r²SCAN+rVV10 gives the band of the O-H stretch of weakly hydrogen-bonded OH bonded to Si (the higher in wavenumber of 2 such; 2 modes per cell) at the reacting site before the step O-H* + HfCp(NMe2)3 → O-Hf(C5H5)(NMe2)2* + HNMe2 on low-cristobalite SiO2(101) (single-silanol coverage: 4.9 nm⁻²) (1.6 nm² cell) (remark: such values missed their lab check in r2SCAN+rVV10; rough for a hydrogen-bonded group) an anharmonic wavenumber (Morse estimate) of 3582 cm-1.

r²SCAN+rVV10 predicts that the band of the free N-H stretch of weakly hydrogen-bonded NH2 bonded to Si (one mode per cell) at the reacting site before the step N-HfCl2(NH2)* + NH3 → N-HfCl(NH2)2* + HCl (earlier: HfCl4 binds at N-H and loses Cl as HCl, then NH3 replaces the grafted group's Cl with NH2, releasing HCl) on (0001)-oriented β-Si3N4 with 6.0 NH2 and 6.0 NH surface species per nm² (1.5 nm² cell) (remark: such values missed their lab check in r2SCAN+rVV10; rough for a hydrogen-bonded group) has an anharmonic wavenumber (Morse estimate) of 3390 cm-1.